First-principles data

[LAK on r²SCAN geometries] a-InGaZnO4 model prepared by cooling at 270 K/ps, O atom (bonded to 2 In and 1 Ga at 1.82 to 2.12 Å), defect-free, melt-quenched sample 6 (remark: such values missed their lab check; a learned potential made the glass): oxygen-17 quadrupolar coupling C_Q = 5.02 MHz